Cu3LaNiSc (#156) by PET-OMat-S (machine-learned potential) => heat of formation -0.3 eV/atom
Sr2NiO3Cl (P4/nmm), (100) surface, 9.5 Å film by HISS => density of states within about 0.2 eV of the Fermi energy 0.063 states/eV per atom, spin polarisation near the Fermi level 100 %, largest single-site spin moment (m_max) 1.137 Bohr magnetons
Pd2Si2Tm (#139) by PBEsol => mean atomic volume 17 A^3/atom
Ag4BiSb3Sr2 (#21) by PBEsol => density of states within about 0.4 eV of the Fermi energy 0.237 states/eV per atom
CMo2Ta, (11-20) surface slab, ~8 Å thick, indexed on the ordered crystal's axes, outermost Mo replaced by W by r2SCAN => vacuum work function 4.1 eV
Al3Ni5 (#65), Cu on the Al site (Cu_Al) (next to 4 Al and 8 Ni), site fraction 1/12 by r2SCAN => substitution energy E_sub 1.1 eV
enargite AsCu3S4, Te on the S site (Te_S) (site 2 of 3), site fraction 1/16 by HSE06 (remark: doubtful: it includes the strain energy of another functional's geometry) => substitution energy E_sub 0.9 eV
AgAu5Cu (#44) by PBEsol => density of states within about 0.4 eV of the Fermi energy 0.277 states/eV per atom, polycrystalline shear modulus in the Voigt-Reuss-Hill approximation 25.85 GPa, isotropic Young's modulus in the Voigt–Reuss–Hill (VRH) scheme 73.68 GPa, highest phonon frequency at q = 0 for the cell used in the calculation 166.0 cm⁻¹, ν_H 0.425, longitudinal acoustic velocity (polycrystalline average) 3.431 km s⁻¹
ordered In0.5Al0.5Se (#2) by LDA => computed direct band gap 0.821 eV
Cs4RbCuSb2 (R-3m), neutral Cu-on-Sb antisite, 32-atom cell, from the pure elements by r2SCAN => formation energy 4.0 eV
MgAg6Al (P4/mmm), neutral Mg-on-Al antisite, 32-atom cell, from the pure elements by r2SCAN => formation energy -0.4 eV
BiMg2O6Rh (#146), Ti on the Rh site (Ti_Rh), site fraction 1/4 by PBEsol+DMFT => largest persistent d-electron local moment in the paramagnet 0.017 Bohr magnetons, maximum equal-time d-shell moment 1.176 Bohr magnetons
IrTe2Zr6 (#157), neutral antisite Ir on the Te sublattice (Ir_Te), supercell size: 27 atoms, reference: pure elements by vdW-DF-cx (remark: doubtful: it includes the strain energy of another functional's geometry) => formation energy 1.1 eV
rhombohedral BiFeO3 (R3c), Mo substituting for Fe, 1 in 6 by HSE06 => computed largest energy gap near the Fermi level 1.671 eV, computed electronic gap between occupied and empty levels 1.483 eV, cell spin magnetic moment 2 Bohr magnetons, largest single-site spin moment (m_max) 4.077 Bohr magnetons
Rb3TeF (Pm-3m) by B3PW91 => mean atomic volume 35 A^3/atom
HfTa2Nb2C5 (R-3m), neutral Nb vacancy, 40-atom cell, from the pure elements by OFR2 (remark: doubtful: it includes the strain energy of another functional's geometry) => formation energy 5.4 eV
CrO6OsTl (#149) by r2SCAN (remark: doubtful: it includes the strain energy of another functional's geometry) => heat of formation -1.3 eV/atom
LaNRu2Si2(1 0 0) slab (#139), 10.2 Å thin film by r2SCAN => average nearest-neighbor distance ⟨d_NN⟩ 2.097 Å, z_max − z_min of the slab's atomic positions 8.240 Å, smallest interatomic separation 1.731 Å
NiTiO3 (R3c), N substituting for O, 1 in 24 by r2SCAN (remark: not the ground state) => a 5.001 Å, unit-cell edge length c 13.81 Å, average nearest-neighbor distance at the 4-coordinate dopant site 1.976 Å, relative change in mean atomic volume -0.389 %
Ag2Au (#139), neutral antisite Ag on the Au sublattice (Ag_Au), 27-atom host supercell by LDA => density of states within about 0.4 eV of the Fermi energy 0.276 states/eV per atom
CRhTi2(11-20) slab (#166), 8.9 Å thin film by r²SCAN+SOC (remark: doubtful: it includes the strain energy of another functional's geometry) => γ_surf 2.4 J/m²
ordered HfAs0.5P0.5 (#166), W on the Hf site (W_Hf), site fraction 1/32 by r2SCAN => density of states within about 0.4 eV of the Fermi energy 0.379 states/eV per atom
C5Y4 (#55), Zr on the Y site (Zr_Y) (5-fold site), site fraction 1/16 by r2SCAN (remark: doubtful: the cells may differ in a second way, such as a distortion that only some of them made, so their differences needn't come from the stated change) => density of states within about 0.4 eV of the Fermi energy 0.289 states/eV per atom
N4Th3 (#166), La on the Th site (La_Th) (4-fold site), site fraction 1/21 by HSE06 (remark: doubtful: it includes the strain energy of another functional's geometry) => substitution energy E_sub 2.5 eV